DFT results

Calculations on the (100) tetragonal Ni7As2Te surface [I4/mmm] (3.8 Å slab) with r²SCAN yield a mean distance to the nearest neighbour of 2.329 Å, a distance between the film's outermost nuclei of 2.727 Å and a shortest distance between two atoms of 2.257 Å. With HSE, we obtain for a neutral copper-on-sulfur antisite defect (Cu_S) (site 1 of 3) in monoclinic Ba2UCu2S5 [C2/m] (30-atom supercell, referenced to the pure elements) (remark: doubtful: it includes the strain energy of another functional's geometry) a defect formation energy of 4.52 eV. Calculations on hexagonal SrAuBi [P-6m2] with GGA-PBEsol yield a density of states within about 0.2 eV of the Fermi level of 0.311 states/eV per atom and a mean Fermi velocity of 4.009 10⁵ m/s. With HSE, we obtain for rhombohedral MnPdTe [R3m] a largest spin moment on one atom of 4.523 μB. Calculations on As substituting for Se in a sheet of BeSe (3.12% As) with HSE (remark: doubtful) yield a work function of 5.95 eV. Calculations on the (100) orthorhombic LaPt2Ge surface [Cmcm] (10.2 Å slab) with SCAN+rVV10 yield a work function of 3.80 eV. Calculations on cobalt substituting for iron (Co_Fe) (site 1 of 3) in monoclinic Fe5Ge3 [C2/c] (1-in-20 replacement) with PET-OMat-S (machine-learned potential) yield a substitution energy of -0.12 eV. With r²SCAN, we obtain for a neutral La-on-Zr antisite in LaZr2CrN4 [P21/m] (32-atom cell) (remark: doubtful: differences from other cells or methods may come from unequal k-meshes, smearings or other settings) a largest spin moment on one atom of 1.696 μB. Calculations on aluminum substituting for tin (Al_Sn) in monoclinic ordered Sn0.2Ge0.8 [C2/m] (1-in-6 replacement) with rSCAN yield a density of states within about 0.4 eV of the Fermi level of 0.074 states/eV per atom. Calculations on the neutral niobium vacancy (V_Nb) in tetragonal Zr2NbAu [P4/mmm] (32-atom supercell, referenced to the pure elements) with r2SCAN+D3(BJ)-ATM yield a defect formation energy of 1.76 eV. With GGA-PBEsol, we obtain for monoclinic ordered CdTe0.5S0.25Se0.25 [Cm] a calculated band gap of 0.40 eV. Calculations on the (100) tetragonal Ti4NbGa3 surface [I4/mmm] (10.9 Å slab) with r²SCAN yield a surface energy of 1.94 J/m².